## Nb-substituted rutile GeO₂ (P42/mnm) ([Nb] = 2.2×10²¹ cm⁻³, 6.25% of Ge sites), neutral dopants in a periodic supercell, undoped r2SCAN lattice parameters, without SOC
TASK on r2SCAN geometries results
remark: not checked against measurements
mean energy of the minority-spin Nb d level in the conduction band relative to the VBM: 5.20 eV
minimum energy of the minority-spin Nb d band within the conduction band, measured from the valence-band edge: 4.83 eV
maximum energy of the minority-spin Nb d level within the conduction band above the VBM: 5.63 eV
fractional occupation of the conduction-band Nb d level in the minority spin channel: 0.0 %
fraction of the minority-spin Nb d conduction-band state localized on Nb: 70 %